When the complexation reaction [Cr(H₂O)₆]³⁺ + C₄H₄O₆²⁻ = [Cr(C₄H₄O₆)(H₂O)₄]⁺ + 2 H₂O in water (ligand, in any protonation state: L-tartrate) is calculated with PBE0-D3(BJ)/SMD//B3LYP-D4 with 12 explicit outer waters (remark: the same calculation in ωB97M-V/SMD missed its lab check; the method's mean absolute error on like measurements is 2.2 log units), the log K for binding at 25 °C is 10.4. We ran DFT-LDA on wurtzite AlN with Zn on 12.5% of the cation sites and Sn on 12.5% of the cation sites (stress-free, one quasi-random Al36Zn6Sn6N48 cell, single domain) (remark: not checked against measurements) and found that its elastic constant C11 is 349 GPa, its elastic constant C12 is 136 GPa, its elastic constant C13 is 109 GPa, its elastic constant C33 is 339 GPa and its elastic constant C44 is 94 GPa. We ran transition-state theory on r2SCAN+rVV10 on the reaction O-H* + Ta(NMe2)5 → O-Ta(NMe2)4* + HNMe2 (Ta(NMe2)5 = pentakis(dimethylamido)tantalum) on a-HfO₂ with a surface OH coverage of 6.7 per nm² (surface cell area 1.19 nm², p = 10 Pa) (remark: not checked against measurements; a lower, reacted state exists; an upper limit; one patch of a glass that a learned potential made) and found that its Arrhenius activation energy for product desorption into the gas phase at 250 °C is 0.68 eV, its log10 A (s⁻¹) for desorption of the gaseous product at 250 °C is 18.6 and its log10[k_des(product) (s⁻¹)] at 250 °C is 12.0. We ran rev-vdW-DF2//r2SCAN+rVV10 on Ta(NMe2)5 adsorbed on Si(100)-(2×1), with one OH and one H on each dimer, and every OH on the same side of the row (intact molecule, surface coverage 0.85 nm^-2) (remark: not checked against measurements) and found that its adsorption energy E_ads (negative = exothermic) is -0.77 eV. We ran r2SCAN ΔSCF on r2SCAN+rVV10 geometries on a Cl atom (bonded to Al) of intact adsorbed AlCl3 on clean Ru(0001) surface (at a coverage of 0.99/nm²) (remark: its lab check passed, but had no case like this; at best metastable, as a reacted form is lower) and found that its Cl 2p3/2 core-electron binding energy (CEBE) from EF on a scale anchored to one measured line is 198.22 eV. When the vacancy-arsenic pair (V_O–As_Si) in α-quartz silicon dioxide (P3₂21, trigonal) (overall spin moment 1 μB when the defect charge is +2, 0 μB when it is +1, metastable arrangement when it is +2) is calculated with HISS, the mass-weighted atomic displacement between the relaxed +2 and +1 charge states is 3.20 amu^½ Å and the maximum displacement of any atom between the q = +2 and q = +1 geometries is 0.32 Å. When LuPdSn (P-62m) (r2SCAN structure) is calculated with DFT (PBEsol), the areal ballistic conductance for transport normal to the (0001) plane is 0.510 ×10¹⁵ S/m², the areal ballistic conductance for transport normal to the (10-10) plane is 0.213 ×10¹⁵ S/m², the areal ballistic conductance for transport normal to the (11-20) plane is 0.206 ×10¹⁵ S/m² and the areal ballistic conductance for transport normal to the (10-11) plane is 0.469 ×10¹⁵ S/m². When an In atom (bonded to 6 O; 3.38 Å from the defect) at an O vacancy holding two H (charge 0; as two H on metals; the missing O was bonded to 2 In and 2 Zn; nearest metals In at 2.1 Å, Zn at 2.2 Å, Zn at 2.3 Å, In at 2.3 Å and Zn at 3.3 Å) in amorphous In-Zn-O with In:Zn = 2:1 is calculated with HSE06 on r2SCAN geometries (remark: such values missed their lab check, which had only other elements; a learned potential made the glass), the ¹¹⁵In nuclear quadrupole coupling constant (C_Q) is -293 MHz.